CsCl-type HoMg(110)/orthorhombic RuAs2(010)
functional: r2SCAN+rVV10
remark: this method failed a lab check: work of separation
work of separation: 2.66 J/m²

P212121 KAs(010) on R3m InGaZnO4(11-20)
functional: r2SCAN+rVV10
work of separation: 0.58 J/m²
shortest distance across: 2.52 Å
interface dipole: -1.83 eV

trigonal Sc2C(0001)/rhombohedral NaErS2(10-14)
functional: r2SCAN+rVV10
remark: this method failed a lab check: work of separation
work of separation: 1.22 J/m²

trigonal MgI2(0001)/monoclinic VS4(11-1)
functional: r2SCAN+rVV10
work of separation: 0.18 J/m²
shortest distance across: 3.53 Å
interface dipole: -0.08 eV

β-TeO3(01-12)/t-ZrO2(001)
functional: r2SCAN+rVV10
work of separation: 2.52 J/m²
shortest distance across: 1.90 Å
interface dipole: 1.55 eV

cubic BAs(110)/tetragonal BaTiO3(110)
functional: r2SCAN+rVV10
work of separation: 1.47 J/m²
shortest distance across: 1.42 Å
interface dipole: 1.41 eV

F-43m BN(110) on P-4m2 CdZnTe2(100) [zincblende (110)]
functional: r2SCAN+rVV10
work of separation: 0.28 J/m²
shortest distance across: 2.65 Å
interface dipole: 0.40 eV

P21/c Mg3P2O8(011) on P63/mmc K3P(10-10)
functional: r2SCAN+rVV10
work of separation: 0.54 J/m²
shortest distance across: 2.43 Å
interface dipole: 0.40 eV